Calculated properties

r2SCAN+rVV10 gives tetragonal Bi14LaO8Se16Tc (space group P4mm) a ρ_calc of 7.90 g/cm3, an energy above the convex hull of competing phases of 89 meV/atom and an E_coh per atom of 3.64 eV per atom.
DFT (r2SCAN) predicts that trigonal B12F2Mg3Sc9 (space group P31m) has an enthalpy of formation of -1.02 eV per atom.
DFT (r2SCAN) predicts that tetragonal Ba4O12ScTaZr2 (space group I4/mmm) has a shear elastic modulus of 101 GPa and a Young's modulus E of 251 GPa.
DFT (r2SCAN) gives a (10-10)-oriented hexagonal Al3Lu2Ru surface (space group P63/mmc) a surface formation energy of 1.49 J/m^2.
DFT (r2SCAN) gives a (111)-oriented orthorhombic Cs4F10Zn3 surface (space group Cmce) a surface formation energy of 0.33 J/m^2.
RPBE gives a (110)-oriented cubic Al7Pd16Zr6 surface (space group Fm-3m) a DFT-RPBE adsorption energy E_ads of H of -0.76 eV.
DFT (r2SCAN) gives cubic GePtSi (space group F-43m) a shear elastic modulus of 14 GPa and a Young's modulus E of 42 GPa.
DFT (r2SCAN) gives LiSiB6 (space group Cmce) a shear elastic modulus of 150 GPa and a Young's modulus E of 347 GPa.